Q: What does PBE give for Sc3In2N5 (R-3m) (+3% isotropic strain within the (0001) plane)?
A: The effective mass of electrons is 0.68 m_e.

Q: What does PBEsol give for InGaN2 (Cm) (-1.5% isotropic strain within the (010) plane)?
A: The effective mass of electrons is 0.08 m_e.

Q: What does GLLB-SC give for ZnCdSSe (Pm) (uniaxial strain ∥ [010]: +2%)?
A: The effective mass of electrons is 0.14 m_e.

Q: What does r2SCAN give for a two-dimensional structure of Hf3ZrSe8 (uniaxial strain εxx = +3%, x ∥ shortest lattice vector)?
A: The effective mass of electrons is 0.37 m_e.